SrAgGa3 [Fmm2, No. 42]
functional: HISS
calculated bandgap: 0.00 eV